Computed values

orthorhombic Na4SeSO8 (F222), neutral Na interstitial (Na_i), supercell of 28 atoms | DFT-r2SCAN | maximum host-atom displacement Δr_max: 0.424 Å
monoclinic RuHfTi4C2N4 (C2) | DFT-r2SCAN | volume per atom: 10.1 Å^3/atom
trigonal AlIn2As3(11-20) (P3m1), 8.5 Å thin film | DFT-PBE | surface energy σ: 0.47 J/m²
tetragonal InCo2TiN (P4/mmm) | SevenNet-l3i5 (machine-learned potential) | frequency of the highest optical mode at Γ in the computed cell: 458.1 cm^-1 | Ti3InN–Co3InN mixing energy (Pm-3m endmembers as reference): 58.03 meV per atom
layered hexagonal AlN (P63/mmc), neutral N interstitial (N_i), 48-atom supercell, Al-rich conditions | PBE+rVV10L (remark: doubtful: it includes the strain energy of another functional's geometry) | E_form: 7.34 eV
rhombohedral Ge7Si (R3), substitutional B impurity at the Si site (BSi), on 1 of 4 sublattice sites | PET-MAD-S 1.6 (machine-learned potential) | substitution energy E_sub: 0.89 eV
scheelite-type ReNaO4(0 0 1), 11.5 Å thin film | PET-OMAD-S (machine-learned potential) | surface energy σ: 0.19 J/m²
rhombohedral Ge5Si9 (R3m), substitutional P impurity at the Ge site (PGe) (site 1 of 5), on 1 of 15 sublattice sites | DFT (LDA) (remark: doubtful: it includes the strain energy of another functional's geometry) | substitution energy E_sub: 0.31 eV
tetragonal AgPtMg2 (P4/mmm), neutral missing Mg atom (VMg), 32-atom supercell, elemental reference states | DFT-PBEsol | E_form: 2.12 eV
trigonal GaYSe3 (P3m1), 2D sheet, layer number N = 1 | HSE06@PBE | theoretical band gap: 0.85 eV
triclinic AlGa2InAs4 (P1), substitutional Sn impurity at the Ga site (SnGa) (site 2 of 2), on 1 of 8 sublattice sites | DFT (LDA) (remark: doubtful) | substitution energy E_sub: 1.17 eV
CdSnS2 (R3m) | PBE0@PBE | theoretical band gap: 1.93 eV
tetragonal ZnO(1 1 0) (P42/mnm), 5.9 Å thin film | r2SCAN+D3(BJ) | theoretical band gap: 1.94 eV; vs experimental value: bulk ZnO (phase not stated): band gap = 3.37 eV (direct, bulk, approximate)
monoclinic Tl3AsSe2S(0 1 0) (Cm), 14.4 Å thin film | MS2 | electron affinity: 3.50 eV
hexagonal YBe2N2Br(11-20) (P-6m2), 9.4 Å thin film | DFT-PBE (remark: doubtful: the cells may differ in a second way, such as a distortion that only some of them made, so their differences needn't come from the stated change) | average nearest-neighbor distance: 1.822 Å | film thickness t from the outermost nuclear positions: 11.37 Å | shortest nearest-neighbor distance: 1.596 Å
inverse spinel SnZn2O4 (Imma), substitutional Sb impurity at the Sn site (SbSn), on 1 of 4 sublattice sites | DFT-PBE | theoretical largest energy gap near the Fermi level: 0.566 eV | theoretical energy gap between occupied and unoccupied states: 0.000 eV